Computed values

Formula  Space group  Functional  Formation energy from the elements [eV atom⁻¹]
Ca2AlC4  I4/mmm  r2SCAN+D3(BJ)  1.26